Simulation summary

Ba10CaLa (I4/mmm), +1% biaxial strain in the (100) plane / PBEsol (remark: without LO-TO splitting) / maximum zone-center phonon frequency (no LO-TO splitting) 114 cm⁻¹
Ta<sub>2</sub>W<sub>2</sub>Al (I4/mmm) / r2SCAN / lowest zone-center optical phonon frequency (negative if imaginary) 98.30 cm⁻¹
ordered CdBe<sub>2</sub>S<sub>1.5</sub>Se<sub>1.5</sub> (P3m1) / HSE06 / calculated smallest valence-to-conduction band gap at the same k-point 3.118 eV / directional harmonic mean hole mass ⟨1/m<sub>h</sub>*⟩⁻¹ 0.612 m_0 / VRH shear modulus G 36.27 GPa / Young's modulus E in the Hill approximation 93.04 GPa / elastic tensor component C<sub>11</sub> 113.5 GPa / elastic tensor component C<sub>12</sub> 44.03 GPa
Ca4PCl5 (C2/m) / PBEsol / conduction-band effective mass 0.54 m_0